Crystal, Case, Functional, Remark, Result
amorphous In-Ga-Zn-O (In:Ga:Zn = 1:4:1), "Ga atom (bonded to 5 O at 1.89 to 2.02 Å), pristine structure from quench run 3", HSE06 on r²SCAN geometries, such values missed their lab check; a learned potential made the glass, ⁷¹Ga quadrupole coupling C_Q (eQV_zz/h) -12.7 MHz
first intermediate in the aqueous cleavage of the Si-Ge bond of SiH(GeH3)(OH)-GeH3 (a cluster model of SiGe) by HF2⁻ with NH4⁺, "3 further explicit waters, etchant at 1 mol/L, its parts already together, associative path; at this point: adduct", ωB97M-V/SMD//B3LYP-D4, -, bond order (Wiberg) of the Si–Ge linkage to the departing fragment 0.72; IAO atomic charge at the Si centre 1.02 e; intrinsic atomic orbital (IAO) charge of the departing germanium -0.04 e; bond order (Wiberg) of the new Si–F linkage 0.38